Simulation summary

According to r2SCAN+rVV10, a free-standing Hf0.5Zr0.5O2 slab (parent phase: monoclinic P21/c, orientation: (001), cation layers: 6) (Hf and Zr alternating by plane, 2×1 in-plane cell, bare surfaces, substitutional Dy on Hf (2) and O vacancies (1) per 53 Å² cell, dopants in the middle of the film) (remark: not checked against measurements; its sign can depend on which middle layer the dopants took) has a change on doping in the vacuum-level step (face with the higher vacuum level before doping minus face with the lower vacuum level before doping) of -0.63 eV.
According to rev-vdW-DF2, Cl loss from MoO2Cl2* to give MoO2Cl* and Cl* on the Si-terminated (112) facet of tetragonal-phase MoSi2 already carrying 7.3 H adatoms per nm² (simulation cell of 1.24 nm² in the surface plane) (remark: this method missed its lab check on clean surfaces' barriers; the surface itself rearranges; the layer rearranges into a higher form than its reference, and a lower one may exist; an adsorbed state may be short-lived; it may split as it lands) has an activation barrier from the adsorbed reactant of 0.21 eV.
According to LDA, ML TiOBr2 (structure type: NbOI2) (fixed-lattice uniform reversal) (remark: not checked against measurements) has a switching barrier of 33.26 meV per 8-atom cell.
According to r2SCAN, a Zn atom (bonded to 5 O; to 4 O without the defect; 3.99 Å from the defect) at interstitial H (charge +1; as a hydroxyl; nearest metals Ga at 2.3 Å, Ga at 2.6 Å, In at 2.8 Å, Zn at 2.9 Å and In at 3.0 Å) in a-InGaZnO4 (cooling rate 3 K/ps) (remark: such values missed their lab check; a learned potential made the glass; includes a lasting rearrangement of the glass) has a quadrupole coupling C_Q of ⁶⁷Zn of -16.4 MHz and a field-gradient asymmetry η of 0.52.
According to PBEsol on rescaled r2SCAN geometries, an isolated 3.06 nm thick (100) slab of cubic RuSi [#221] (thickness 21 atomic layers, two Si-terminated surfaces, T = 300 K, I ∥ [010]) (remark: not checked against measurements) has a ballistic conductance per width (Fermi level shifted by -0.2 eV) of 21.3 G₀/nm, a ballistic conductance per width (Fermi level shifted by -0.1 eV) of 20.6 G₀/nm, a ballistic conductance per width (Fermi level shifted by +0.1 eV) of 18.5 G₀/nm and a ballistic conductance per width (Fermi level shifted by +0.2 eV) of 17.9 G₀/nm.
At the RPBE level, ZrO2 [P42/nmc] (tetragonal structure, in tension along [110], other stresses relaxed) (remark: past the first instability in r2SCAN) shows a true tensile stress (at 5% tensile strain) of 16.8 GPa, a true tensile stress (at 7.5% tensile strain) of 24.4 GPa, a true tensile stress (at 10% tensile strain) of 31.3 GPa, a true tensile stress (at 12.5% tensile strain) of 37.6 GPa, a true tensile stress (at 15% tensile strain) of 43.4 GPa and a true tensile stress (at 17.5% tensile strain) of 48.6 GPa.
At the r2SCAN-D4//ωB97X-D3(BJ) level, the gas-phase ligand exchange Co(acac)2 + AlH(CH3)2 → CoH(acac) + Al(acac)(CH3)2 (acac: acetylacetonate) (remark: not checked against measurements) shows a transition-state enthalpy at 298 K (relative to the separated reactants, quartet path, step 1 of 2) of -84.3 kJ/mol.
At the LAK on r2SCAN geometries level, a Ga atom (bonded to 6 O; 3.92 Å from the defect) at interstitial H (charge +1; as a hydroxyl; nearest metals Ga at 2.3 Å, Ga at 2.8 Å, Ga at 2.9 Å, Zn at 2.9 Å and Ga at 3.1 Å) in amorphous oxide of Ga and Zn in the atomic ratio 5:1 (remark: such values missed their lab check; a learned potential made the glass) shows a quadrupole coupling C_Q of ⁷¹Ga of 5.0 MHz.
According to ωB97M-V/SMD//B3LYP-D4, the cleavage of the Ta–O bond by H2O2 (O–O bond retained) in water for the TaO(OH)2-OTaO(OH)2 cluster model of Ta2O5 (microsolvated by 3 extra waters, 1 mol/L etchant, metal binds the entering ligand first) (remark: this method missed its lab check; the metal has fewer neighbors than in many solids, so may react far more easily than its film; the metal may hold too few waters; ωB97M-V's barriers on metals are below measured ones; forms with a further bridge, which can be much lower, were left out) has a Gibbs energy barrier at 25 °C (largest rise from the reactants or any minimum reached first, even off the path) of 74.6 kJ/mol and a log10 of the Eyring rate per bond in s⁻¹ (25 °C, 1 mol/L of etchant) of -0.3.
At the transition-state theory on r2SCAN+rVV10 level, the reaction Si-H + NH3 → Si-NH2 + H2 of one molecule with one Si-H bond in hydrogenated a-Si containing 10 atomic percent hydrogen (represented by H12Si108) (at a 1.5 Å bond chosen as representative, where the Si under attack has one H neighbor at 1.50 Å and three Si at 2.35, 2.36 and 2.36 Å, and the leaving H is bound to 1 Si) (remark: not checked against measurements; a learned potential made the glass; the highest of 2 saddles; no tunnelling or back reaction) shows a log10 of the prefactor in s⁻¹ (including the zero-point term, 25 °C) of 15.4, a log10 of the rate constant in s⁻¹ (once the molecule is beside the bond, 400 °C) of 11.3, a log10 of the prefactor in s⁻¹ (including the zero-point term, 400 °C) of 14.0, a log10 of the rate constant in s⁻¹ (once the molecule is beside the bond, 900 °C) of 12.1 and a log10 of the prefactor in s⁻¹ (including the zero-point term, 900 °C) of 13.6.
At the LAK with a full core hole on r2SCAN geometries level, an O atom (neighbours Zn at 1.93 Å (which has 4 O), In at 2.08 Å (5 O), In at 2.09 Å (5 O)) in In-Ga-Zn oxide (amorphous, 3:1:1 metal atomic ratio) (pristine structure from quench run 8, 1 eV line broadening, absolute energy scale set by the measured peak of ZnO) (remark: such values missed their lab check; a learned potential made the glass) shows an onset of the O K-edge absorption (where the cross-section reaches 0.25 Mb) of 531.29 eV, a centroid of the O K-edge absorption (over 528 to 548 eV) of 538.52 eV, a peak energy of the O K-edge absorption (1st of 3 peaks) of 533.2 eV, a peak energy of the O K-edge absorption (2nd of 3 peaks) of 536.8 eV and a peak energy of the O K-edge absorption (3rd of 3 peaks) of 540.4 eV.
At the r2SCAN+rVV10//rev-vdW-DF2 level, the elementary step CH3OH* → CH3* + OH* over Ir(111) in the presence of 7.8 preadsorbed CO species per nm² (simulation cell of 1.03 nm² in the surface plane) (remark: the same calculation in rev-vdW-DF2 missed its lab check on clean surfaces' barriers; the layer rearranges into a higher form than its reference, and a lower one may exist; a lower path, on which other bonds change too, may exist) shows an activation barrier from the adsorbed reactant of 2.31 eV, a reverse activation barrier from the separately adsorbed products of 2.01 eV, an energy of the transition state relative to the gas-phase reactant of 1.66 eV and an energy of the transition state less that on the clean surface, both relative to the gas of 0.25 eV.